monoclinic AsIn$_3$NP (0 1 0) (#8) (4.0 Å film) was studied in r²SCAN, where its ionization energy equals 5.52 eV.
Within r²SCAN, the (100) surface of InAl2SbAs2 (Imm2) (6.3 Å film) is found to have an ionization energy of 5.15 eV.
Within GGA-PBEsol, antifluorite Mg$_2$Si (1 1 0) (11.2 Å film) is found to have an ionization energy of 3.99 eV.
Within GGA-PBE, an ultrathin sheet of orthorhombic Ge$_2$IN (#31) (2 layers) is found to have an ionization energy of 4.94 eV.
The (11$\bar{2}$0) facet of rhombohedral KYF$_4$ (potassium yttrium fluoride) (#166) (6.0 Å film) was studied in PBE0, where its ionization energy equals 10.16 eV.
A (110) film of SiS2 (about 14 Å thick, with O for the outermost S) was studied in GGA-PBE, where its ionization energy equals 7.52 eV.
Within HSE06@PBE, the (0 0 1) facet of moganite (O$_2$Si) (3.4 Å film) is found to have an ionization energy of 9.73 eV. In experiments on O2Si (amorphous), the ionisation energy is 9.4 eV.
Within GGA-PBE, rhombohedral ordered In$_{0.5}$Ga$_{0.5}$P$_{0.5}$As$_{0.5}$ (11$\bar{2}$0) (#160) (4.1 Å film) is found to have an ionization energy of 5.33 eV.
Within LDA, the (001) surface of monoclinic ZrO2 (P21/c) (10.4 Å film) is found to have an ionization energy of 7.36 eV.
Within GGA-PBE, rhombohedral CaF$_2$HfO$_2$ (11$\bar{2}$0) (#160) (5.5 Å film) is found to have an ionization energy of 6.93 eV.
Within PBEsol+D3(BJ), an ultrathin sheet of rhombohedral Bi$_2$Se$_3$ (#166) (3 layers) is found to have an ionization energy of 5.43 eV.
Within GGA-PBE, the (11-20) surface of Sn2SeTe (R-3m) (8.6 Å film) is found to have an ionization energy of 4.43 eV.
Within HSE06@PBE, the (010) surface of SnGe4Se2Te3 (Cm) (4.1 Å film) is found to have an ionization energy of 4.77 eV.
An ultrathin sheet of 3R-MoSe$_2$ (3 layers) was studied in PBE+D3(BJ) (remark: doubtful), where its ionization energy equals 4.85 eV.
Within GGA-PBEsol, an ultrathin sheet of ZrSe$_2$ (zirconium selenide) is found to have an ionization energy of 6.32 eV.
A (11$\bar{2}$0)-oriented film of TlBiTe$_2$ (thallium bismuth telluride) (about 11 Å thick, with Sc for the outermost Bi) was studied in GGA-PBE, where its ionization energy equals 4.43 eV.